DFT results

Compound	Symmetry	System	Method	Remark	Result
ordered TlGaS1.5Te0.5	Pm	-	DFT-r2SCAN	-	avg. 1NN shell distance (Tl site) 2.903 Å
C10H2Cl2O2S2	P21/c	pressure: 2 GPa	N12-SX	-	calculated lowest direct bandgap 1.244 eV
K2LiP	Cmcm	-	DFT-HSE06	-	calculated Eg 1.55 eV
Y2ScInSb4	I-4m2	-	DFT-PBEsol	-	DOS within ~0.2 eV of EF 0.362 states/eV per atom
Ni8Ge	I4/mmm	-	SevenNet-l3i5 (machine-learned potential)	-	lowest zone-center optical phonon frequency (negative if imaginary) 134.9 1/cm
RuNb3C2N2	P3m1	-	DFT-r2SCAN	-	volume per atom 10.9 Å3/atom
NbSn4S8Se2	P3m1	-	DFT-r2SCAN	doubtful: it includes the strain energy of another functional's geometry	ΔEf -0.59 eV per atom
CuC2N3	Pnma	pressure: 12 GPa	MACE-MPA-0 (machine-learned potential)	-	volume per atom 9.5 Å3/atom
WMo4Si3	I4/mcm	under +0.75% shear between [100] and [001]	DFT-PBEsol	-	DOS within ~0.4 eV of EF 0.660 states/eV per atom; energy difference ΔE with respect to the unstrained lattice 0.269 meV atom⁻¹; stress in shear 0.824 GPa
La5Y3Sb8	R-3m	under biaxial strain of +2.25% in the (0001) plane	DFT-r2SCAN	-	cell length a 9.305 Å; lattice parameter c 21.80 Å; D_calc 5.897 g/cm3; mean nearest-neighbor separation 3.216 Å; d_min(La–first shell) 3.241 Å; longest La–X distance (X = first-shell neighbor) 3.298 Å
Xe	Im-3m	at 1 GPa	rVV10	-	volume per atom 49.3 Å3/atom
ZrSc5AlAs2	Amm2	-	DFT-r2SCAN	-	volume per atom 20.9 Å3/atom
Sr4N2HBr	R-3m	-	DFT-PBEsol	-	ΔEf -1.07 eV per atom
CH3Cl	P21/c	-	r2SCAN+D3(BJ)	-	average electron effective mass 1.59 m_0
BNH5Br	Cmc21	-	r2SCAN+D3(BJ)	-	photon energy at which the absorption coefficient reaches 10 μm⁻¹ 6.430 eV; optical reflectivity at a wavelength of 589 nm 7.117 %; optical constant n at 589 nm 1.728; extinction coefficient k at 589 nm 0.000; optical constant n at 193 nm 2.250; extinction coefficient k at 193 nm 0.144
ordered Cd0.75Zn0.25S0.75Se0.25	Amm2	-	DFT-PBEsol	-	average electron effective mass 0.10 m_0
IrIn2BiO8	Cmmm	-	vdW-DF2	-	DOS within ~0.4 eV of EF 0.261 states/eV per atom; electron spin polarization in an energy window around EF 15.99 %; largest local spin magnetic moment μ_spin 0.813 μB
Cs2La2SSe3	P3m1	-	DFT-PBEsol	without LO-TO splitting	highest phonon wavenumber at q = 0 (without LO–TO splitting) 227 1/cm
SnSeO	P31	+0.5% biaxial strain in the (0001) plane	DFT (LDA)	-	directional harmonic mean hole mass ⟨1/mh*⟩⁻¹ 1.260 m_0
ordered Hg0.75Zn0.25Te	Amm2	-	PET-MAD-S 1.6 (machine-learned potential)	-	lowest zone-center optical phonon frequency (negative if imaginary) 19.72 1/cm
C36H32O4	P-1	-	PBEsol0	-	calculated lowest direct bandgap 4.995 eV
Ba3In2As2P2	Cm	+1.5% biaxial strain in the (001) plane	DFT-HSE06	-	longest Ba–X distance (X = first-shell neighbor) 3.840 Å
MgWCo4Ga2	P4/mmm	-	DFT-r2SCAN	-	optical reflectivity at a wavelength of 589 nm 50.44 %; optical constant n at 193 nm 1.974; extinction coefficient k at 193 nm 2.060
La2Fe17	R-3m	-	DFT-r2SCAN	doubtful: it includes the strain energy of another functional's geometry	ΔEf 0.15 eV per atom